Computed values

Crystal	Space group	System	Theory	Result
BaRh2Sn2	#129	119Sn Mössbauer spectroscopy	DFT-r2SCAN	mean isomer shift against CaSnO3 or SnO2 1.84 mm/s
Au6GaSn2	C2/m	-	DFT-r2SCAN	field gradient Vzz (Ga) 12.5 ×10²¹ V/m²; field gradient's asymmetry (Ga) 0.07; quadrupole coupling size (Ga) 51.6 MHz; highest NQR line (Ga) 25.8 MHz; field gradient Vzz (Sn) -7.55 ×10²¹ V/m²; field gradient's asymmetry (Sn) 0.33
MnCuAl2	P4/mmm	-	DFT-r2SCAN	nearest neighbours (Cu–Al) 2.62 Å; nearest neighbours (Mn–Al) 2.62 Å
SnGe	F-43m	-	DFT-r2SCAN	permittivity at 633 nm (ε1) 10; permittivity at 633 nm (ε2) 17
Ba6Te2Se3S	#12	-	r2SCAN+rVV10	electron effective mass 0.41 electron masses
Sr2Ge2Sb	#127	-	r2SCAN+rVV10	permittivity at 633 nm (ε1) -4.1; permittivity at 633 nm (ε2) 21
Ti2NbCo	#123	-	DFT-r2SCAN	magnetisation 0.16 T; spin polarisation at Fermi level -9 %
GdSn2	#63	-	DFT-r2SCAN	bulk modulus 61 GPa